r2SCAN predicts that monoclinic Li₃InH₆ (space group P2₁/c, no. 14) has a hole eff. mass (14° from c) of 1.4 m₀, a hole effective mass along the b axis of 2.7 m₀ and an effective hole mass along a direction tilted 14° from the normal to the b–c plane of 3.0 m₀.